Within HSE06+D3, ordered YBr2I0.5Cl0.5 in Cm, no. 8 is found to have a calculated electronic band gap of 4.62 eV. Within rVV10, ordered SnS0.5Te1.5 in P-3m1, no. 164 (remark: without LO-TO splitting) is found to have a highest-frequency Γ mode without LO–TO splitting of 238 cm-1. CaTe6Zn5 in P3m1, no. 156 was studied in TASK, where its electron effective mass m* equals 0.17 m₀. Within HSE06+D3, BeBr2I2Zn in C2, no. 5 is found to have a volume of 35.3 Å³/atom. Within MACE-MPA-0+D3(BJ) (machine-learned potential), ordered Mg0.5Zn0.5Hf0.5Ti0.5N2 in P2/m, no. 10 is found to have a volume of 10.3 Å³/atom. Within MACE-MPA-0 (machine-learned potential), Al2C4Ti5V in P-3m1, no. 164 is found to have a volume of 12.5 Å³/atom. Within hybrid DFT (HSE06), Cs2RbTlCl4 in I4/mmm (-2% uniaxial strain along [001]) is found to have a calculated electronic band gap of 4.96 eV. Within DFT (r2SCAN), LaCoH6 in R-3m (-1.5% biaxial strain in the (0001) plane) is found to have a lattice strain Δd/d0 of the (0001) planes of 0.977 %. InMg2NaS2Se2 in Fmm2, no. 42 was studied in vdW-DF3-opt2, where its calculated electronic band gap equals 2.03 eV. phenacite-type germanium(IV) nitride (biaxial ε∥ = -3%, (10-10) plane) was studied in evGW0@r2SCAN, where its calculated electronic band gap equals 4.43 eV. AlC2MgW4 in P-6m2, no. 187 was studied in DFT (PBEsol), where its volume equals 13.5 Å³/atom. LaLuIr4B4N2 in Cmmm was studied in PET-MAD-S 1.6 (machine-learned potential), where its arithmetic mean of the Voigt and Reuss shear moduli equals 92.04 GPa, its E_Hill equals 241.9 GPa, its frequency of the highest optical mode at Γ in the computed cell equals 1110 cm-1, its ν (Hill average) equals 0.314, its isotropic aggregate VP equals 5.149 km/s and its polycrystalline shear wave velocity equals 2.682 km/s. Within hybrid DFT (HSE06), ruthenium metal (under uniaxial strain of -3% in the [11-20] direction) (remark: without LO-TO splitting) is found to have a highest-frequency Γ mode without LO–TO splitting of 262 cm-1. Within hybrid DFT (HSE06), Au6In in P4/mmm, no. 123 is found to have a lowest zone-center optical phonon frequency (negative if imaginary) of 45.82 cm-1. Within DFT (r2SCAN), ordered Sc0.5Ga0.5N in R3m, no. 160 is found to have a lattice parameter a of 3.307 angstrom, a unit-cell edge length c of 32.67 angstrom, a crystal density of 4.595 g/cm³ and an avg. NN distance rNN of 1.996 angstrom. Within DFT-LDA, AlCdSSb in R3m, no. 160 is found to have an arithmetic mean of the Voigt and Reuss shear moduli of 25.24 GPa, an E_Hill of 66.37 GPa, a c11 of 99.48 GPa, a c12 of 41.00 GPa, a c13 of 36.74 GPa and a c33 of 109.1 GPa. In2MnMgF6 in Fm-3m was studied in OFR2 (remark: doubtful: it includes the strain energy of another functional's geometry), where its formation energy per atom equals -2.39 eV atom⁻¹. Within DFT (PBEsol), Al2Ge2O7 in C2/m, no. 12 is found to have a bulk modulus of 170 GPa. Within BEEF-vdW, Pb4AtI7 in Cm is found to have a volume of 48.5 Å³/atom. Al2CoY in Cmcm, no. 63 was studied in DFT (PBEsol) (remark: without LO-TO splitting), where its highest-frequency Γ mode without LO–TO splitting equals 348 cm-1. Within HSE06+D3(BJ), ordered GeS1.5Se0.5 in Cm, no. 8 is found to have a volume of 25.5 Å³/atom. Within hybrid DFT (HSE06), Fe2P-type CoNiP (remark: doubtful: it includes the strain energy of another functional's geometry) is found to have a formation energy per atom of -0.37 eV atom⁻¹. Within PET-OMAD-S (machine-learned potential), Al2BGaP4 in P3m1, no. 156 is found to have a formation energy per atom of -0.30 eV atom⁻¹. Within DFT (r2SCAN), TiV4W in F-43m, no. 216 (biaxial ε∥ = -1%, (001) plane) is found to have a lowest zone-center optical phonon frequency (negative if imaginary) of 125.2 cm-1. Within DFT (PBEsol), Ir3Nb in P6_3/mmc, no. 194 is found to have a lowest zone-center optical phonon frequency (negative if imaginary) of 117.4 cm-1. ordered In0.4Ga0.4Al0.2P in I-4m2, no. 119 was studied in HISS (remark: doubtful), where its electron effective mass m* equals 0.34 m₀. BaGe2Sn3 in P6/mmm was studied in HISS+SOC (remark: doubtful: the k-mesh, or the interpolation on it, may be too coarse), where its average DOS within approximately ±0.2 eV of the Fermi level equals 0.483 states/eV per atom. BiF6Fr2Rb in Fm-3m, no. 225 was studied in DFT (r2SCAN), where its hole eff. mass (directional harmonic avg.) equals 1.692 m₀. Within optB88-vdW, cesium cyanide in Pmmn, no. 59 (remark: doubtful) is found to have a hole eff. mass (directional harmonic avg.) of 1.997 m₀. Within RPA@r2SCAN, NiPdSi4 in P4/mmm (remark: doubtful: the cell and its end members may not have kept one structure) is found to have a mixing energy relative to NiSi2 and PdSi2 in the Fm-3m structure of 7.004 meV per atom. Ga2MgSe2Te2 in C2, no. 5 was studied in DFT (PBEsol), where its lattice parameter a equals 8.280 angstrom, its unit-cell parameter b equals 11.11 angstrom, its unit-cell edge length c equals 5.870 angstrom, its crystal density equals 4.852 g/cm³, its avg. NN distance rNN equals 2.511 angstrom and its β (conventional cell) equals 133.0 °. Al5P2As2Sb in I-4m2 was studied in TASK (remark: doubtful), where its hole eff. mass (directional harmonic avg.) equals 0.416 m₀.